{"compound": "Ba3SrS6", "space_group": "Imm2", "method": "GGA-PBEsol", "remark": "doubtful: the cell and its end members may not have kept one structure", "energy of mixing from Ba2S3 and Sr2S3 in the I41md structure [meV/atom]": 4.006}